{"compound": "AlAu2InSr", "space_group": "I-4m2", "method": "r2SCAN", "elastic constant (C11) [GPa]": 93.4, "elastic constant (C12) [GPa]": 54.4, "elastic constant (C13) [GPa]": 66.9, "elastic constant (C33) [GPa]": 107, "elastic constant (C44) [GPa]": 29.5, "elastic constant (C66) [GPa]": 21.6}
{"compound": "AgO4VZn", "space_group": "I-4", "method": "HSE06", "computed band gap [eV]": 3.77}